| Compound | Space group | Case | Theory | Remark | Result |
|---|---|---|---|---|---|
| gaseous HfEt(NMe2) | - | name: (dimethylamido)(ethyl)hafnium | binary-encounter-Bethe (BEB) theory on G0W0 levels//ωB97X-D3(BJ) | not checked against measurements; the spin-orbit correction may lower a closed shell slightly too much | total electron ionization cross section at 8 eV 1.13 Å²; total electron ionization cross section at 10 eV 2.49 Å²; total electron ionization cross section at 12 eV 3.96 Å²; total electron ionization cross section at 15 eV 6.47 Å²; total electron ionization cross section at 20 eV 11.1 Å²; total electron ionization cross section at 30 eV 17.0 Å² |
| adsorbate-free Cu (100) facet | - | Cl atom (bonded to 4 Cu of the surface) of reacted SiCl4 (split into Cl3Si (on Cu) and Cl (on Cu)), at a coverage of 0.99/nm² | r2SCAN ΔSCF on r2SCAN+rVV10 geometries | not checked against measurements; other products may be lower | Cl 2p3/2 binding energy shift relative to Cl bonded to Si in gas-phase SiCl4 (work function of the adsorbate-free surface added) -3.44 eV; Cl 2p3/2 BE shift, initial-state part (adsorbate-free surface WF added, reference: Cl bonded to Si in gas-phase SiCl4) -0.13 eV; Cl 2p3/2 BE shift due to final-state effects, referenced to Cl bound to Si in SiCl4 vapor (WF of the adsorbate-free surface added to the BE) -3.31 eV |
| zinc-blende ZnS(110), with one H2S for each top Zn, a third of them split into SH and H | - | recoil ejection of Zn(SH) from the surface, Zn(SH) recoiling as a unit along the outward normal, bound to the surface by 3 Zn–S bonds, its Zn initially 2.71 Å below the uppermost atom, 1.22 nm² supercell at 0 K | HSE06 on r2SCAN geometries | not checked against measurements | unrelaxed removal energy of neutral Zn(SH) (all atoms fixed) 4.99 eV |
| MoP | P-6m2 | B trapped at a vacancy of Mo | RPBE on rescaled r2SCAN geometries | not checked against measurements | log10 of the vacancy concentration per host atom required to trap 50% of the B at 100 °C -11.3; log10 of the vacancy concentration per host atom required to trap 50% of the B at 400 °C -6.8; log10 of the vacancy concentration per host atom required to trap 50% of the B at 800 °C -4.6 |
| amorphous Ga-Zn oxide (Ga:Zn = 5:1) | - | O atom (bonded to 3 Ga; 3.98 Å from the defect) at an O vacancy (charge 0; the missing O was bonded to 3 Ga; nearest metals Ga at 1.6 Å, Ga at 1.7 Å, Ga at 2.3 Å, Ga at 3.2 Å and Ga at 3.3 Å) | HSE06 on r2SCAN geometries | such values missed their lab check; a learned potential made the glass; includes a lasting rearrangement of the glass | ¹⁷O quadrupolar coupling constant C_Q 3.94 MHz |
| self-trapped holes (a peroxide at charge +2) in amorphous In-Ga-Zn oxide (In:Ga:Zn = 2:1:2) | - | localized on atoms a few Å from an O site at the valence-band maximum, starting distances O–Zn 1.91 and 1.95 Å, O–In 2.04 Å, O–Zn 2.22 Å | DD-PBE0 | a learned potential made the glass; not checked against measurements, and a related check on crystals missed; one site in one model | charge-state transition level (2+/0) referenced to the VBM 1.24 eV |
| Rh in place of one W atom 5.1 Å below the Si-terminated tetragonal WSi2(112) surface | - | - | BEEF-vdW on rescaled rev-vdW-DF2 geometries | the same calculation in rev-vdW-DF2 missed its lab check on pure metals | substitution energy of Rh for W relative to bulk Rh and bulk W 0.09 eV |
| 4H-SiC | - | pair made of nitrogen in an interstitial position and a phosphorus substitutional on silicon (N(i)–P(Si)), most favourable atomic arrangement for each defect charge | DD-r2SCAN | not checked against measurements | relaxation volume at charge +1, Fermi level at the top of the valence band 8.6 Å³; trace of the relaxation volume tensor for q = +1, EF at the CBM 9.1 Å³; linear strain dependence of the formation energy under in-plane biaxial tension on (001), defect charge +1, Fermi level pinned at the valence band edge -302 meV/%; lowest slope of formation energy vs. tensile strain among defect orientations, uniaxial stress along [100], charge +1, Fermi level at the valence band maximum -191 meV/%; formation energy change per unit tensile strain under [100] uniaxial stress, highest value over orientations, q = +1, EF at the valence band maximum -3 meV/% |